Calculated properties

At the GGA-PBEsol level, LuTiAl2O6 (P4/mmm) (at 6 GPa) shows a magnetic moment per atom of 0.10 μ_B/atom.
At the GGA-PBE level, V₂AgO₄ (I4₁/amd) (ferromagnetic order) shows a magnetic moment per atom of 0.43 μ_B/atom.
At the GGA-PBE level, WVS2Se2 (P-6m2) shows a magnetic moment per atom of 0.14 μ_B/atom.
At the GGA-PBEsol level, Rb₂CrF₆ (Fm3̄m) ((001) biaxial strain, ε = +3%) shows a magnetic moment per atom of 0.22 μ_B/atom.